Calculated properties

formula  symmetry  theory  E_f (5 nm NP, from slabs relaxed by MLIP, not DFT) [eV per atom]
LaTa₂Ge₂  I4/mmm, #139  r²SCAN, with faces that a learned potential relaxed and DFT didn't  -0.269